Calculated properties

Crystal & Symmetry & Functional & Density of electronic states g(E) within roughly 0.4 eV on either side of the Fermi level [states/eV per atom] \\
\hline
trigonal Nb$_{3}$CrAl$_{2}$C$_{2}$ & P3m1 & rMS-RPBEl & 0.448 \\